* chalcopyrite-type N$_{2}$NaP, +3% biaxial strain in the (001) plane: PBE computed bandgap 4.53 eV